First-principles data

At the r2SCAN meta-GGA level, monoclinic Cd2YNbO6 [Cc, no. 9] (lattice fixed to that of Mg2YNbO6) shows a mean electron mass of 1.07 electron masses.
At the GGA-PBE level, rhombohedral lanthanum ferrite (-4.5% (0001) biaxial strain) shows a mean electron mass of 0.93 electron masses.
At the DFT-LDA level, Pb3HgSe4 [R3m] shows a mean electron mass of 0.45 electron masses.
At the GGA-PBE level, rhombohedral ordered CdSn0.5Ge0.5O3 [R3, no. 146] (under biaxial strain of +1% in the (0001) plane, other dimensions fixed) shows a mean electron mass of 0.13 electron masses.
At the DFT-LDA level, monoclinic Ga4Al3As7 [Cm, no. 8] (+2.4% (100) biaxial strain) shows a mean electron mass of 0.05 electron masses.
At the GGA-PBE level, FeAsS [P21/c] (-4.5% biaxial strain in the (100) plane) (remark: doubtful) shows a mean electron mass of 1.96 electron masses.
At the DFT-LDA level, monoclinic ordered Si0.5Ge2.5N4 [Pm, no. 6] (+0.75% (010) biaxial strain) shows a mean electron mass of 0.31 electron masses.
At the GGA-PBE level, rhombohedral InPO3 [R32, no. 155] shows a mean electron mass of 1.38 electron masses.